## ZrSn2Se3S3, sheet
rSCAN results
remark: doubtful: it includes the strain energy of another functional's geometry
energy of mixing from ZrSn2S6 and ZrSn2Se6 as such sheets: -5.776 meV/atom

## spinel cadmium gallate (space group Fd-3m, No. 227), indium incorporated on the gallium sublattice (In_Ga), 1 in every 8 substituted
PBE results
lattice constant a: 8.823 Å
mean distance from the doped site to its 6 nearest neighbours: 2.193 Å
change in volume per atom: 2.398 %